Simulation summary

At the HSE06+rVV10 on r²SCAN+rVV10 geometries level, one Rh atom on a free-standing octahedral (1T) TiS₂ monolayer missing one S atom from its upper face (remark: the same calculation in r2SCAN+rVV10 missed its lab check) shows an E_b at the lowest-energy site, relative to the free atom (positive = bound) of 4.20 eV, an E_TS − E_free atom for penetration through the sheet of -2.97 eV, a most favourable site energy, adatom on the perfect sheet taken as zero of -0.17 eV and an energy of the penetration transition state referenced to the adatom on the pristine sheet of 1.06 eV.

According to rev-vdW-DF2 on r²SCAN+rVV10 geometries, single lead adatom on an unsupported perfect monolayer of h-BN (remark: the same calculation in r2SCAN+rVV10 missed its lab check) has an E_b at the lowest-energy site, relative to the free atom (positive = bound) of 0.49 eV and an E_TS − E_free atom for penetration through the sheet of 9.59 eV.